First-principles data

[r2SCAN] LuLaO3(11-20) surface (P3m1), t_film = 5.6 Å: average distance from each atom to its closest neighbor = 2.180 Å, film thickness (nucleus to nucleus) = 4.567 Å, smallest interatomic separation = 2.006 Å
[vdW-DF3-opt1] AgBi3O4Br2 (Amm2), (110) surface, 7.8 Å film: IP = 5.32 eV
[PBEsol] RuNi5Co2Ge2Si6 (P1): crystallographic density D_x = 7.438 g/cm^3, average distance from each atom to its closest neighbor = 2.335 Å, a = 6.376 Å, length of lattice vector b = 6.379 Å, unit cell dimension c = 6.387 Å, average distance d_avg from Ni to the 13 nearest atoms = 2.582 Å
[MACE-MPA-0 (machine-learned potential)] SnCu2Zr (P63/mmc), neutral Cu_Sn defect, 32-atom supercell, referenced to the pure elements: E_form = 0.55 eV